First-principles data

Q: What does DFT-HSE06 give for orthorhombic WMo₂ [#65]?
A: The calculated band gap E_g is 0.0 eV.

Q: What does PET-OMat-S (machine-learned potential) give for monoclinic K₂AcSbSe₄ [#10]?
A: The volume per atom is 33 A^3/atom.

Q: What does mTASK give for Ca3In3S3ICl2 [Cm]?
A: The harmonic mean of the directional hole effective masses is 0.922 mₑ.

Q: What does MACE-MPA-0 (machine-learned potential) give for triclinic Zn₃V₂O₈ [#2] (10 GPa)?
A: The wavenumber of the lowest-lying optical phonon at the Brillouin zone centre (negative if imaginary) is -72.28 cm^-1.